Calculated properties

At the optB86b-vdW on r2SCAN geometries level, Irᵢ in NiSi (Pnma, No. 62) (remark: not checked against measurements; it pushes an atom of Ni off its site) shows a dissolution energy of Ir, referenced to bulk Ir of 0.31 eV. According to HSE06 on r2SCAN+rVV10 geometries, monolayer SnTe (SnS type) (at +2% strain along the zigzag axis with the other axis held, relaxed from a polar start) (remark: not checked against measurements) has an E_VBM − E_vac,above at k = 0.80·ΓX of -4.519 eV and a conduction band minimum relative to the vacuum above (at 0.80 of the way from Γ to X) of -3.338 eV. At the r2SCAN+rVV10 level, GaN in the flat-layer P6_3/mmc-type hexagonal structure (planarity imposed), 16.7% of cation sites occupied by In (clamped to the wurtzite phase's (0001) plane at 0% biaxial strain, one quasi-random Ga40In8N48 cell) shows a mean Bader net atomic charge on gallium of 1.68 e, a mean Bader net atomic charge on indium of 1.65 e and a mean Bader net atomic charge on nitrogen of -1.68 e. According to rev-vdW-DF2, the reaction Ti(N(CH3)2)3(Cp)* → Ti(CH3NCH2)(N(CH3)2)2(Cp)* + H* on Si-terminated C54-TiSi2(111) precovered with 13.2 H per nm² (1.82 nm² cell) (remark: this method missed its lab check on clean surfaces' barriers; the layer has a lower arrangement that the search missed; the surface itself rearranges; counts from the reactant's rearranged layer; the top may be too high, as its layer is in a higher form than the reactant's; the search may have missed a lower arrangement of the layer; may include a further rebuilding of the surface; no saddle, and the path may rise further) has an energy of the highest point on the proposed path relative to the gas-phase reactant of 0.39 eV.